Calculations on tetragonal scheelite BiVO4 (space group I41/a) with AM05 yield a calculated bandgap of 2.14 eV. With LAK, we obtain for cubic Laves phase Ir₂Gd a Gd spin moment of 7.14 μ_B. Calculations on D022 NbAl3 (space group I4/mmm) with B3LYP yield a ΔHf of -0.54 eV per atom. With SCAN, we obtain for the chromium boride Cr₅B₃ (space group I4/mcm) a Cr spin moment of 0.25 μ_B.